* wurtzite gallium nitride, Au_i center, lowest formation energy configuration for each q: hybrid DFT (HSE06) (remark: not checked against measurements) lowest principal value of the defect elastic dipole, q = +1, Fermi energy at the valence-band maximum (expansion positive) 23.1 eV, intermediate principal double-force moment of the defect (elastic dipole, positive = expansive), charge +1, Fermi level at the top of the valence band 26.7 eV, highest principal component of the elastic dipole tensor, P_max (charge state +1, Fermi level at the valence band maximum, positive for expansion of the host) 36.6 eV